Computed values

| Compound | Symmetry | Method | net magnetization [Bohr magnetons per atom] |
|---|---|---|---|
| AlVO4 | Cmm2, No. 35 | r2SCAN+rVV10 | 0.00 |